formula  theory  remark  activation enthalpy at 298 K relative to the separated reactants on the singlet surface [kJ/mol]
gas-phase ligand exchange between ZrCl4 and SiH2I2 to form ZrCl3I and SiH2ClI  r²SCAN-D4//ωB97X-D3(BJ)  not checked against measurements  77.5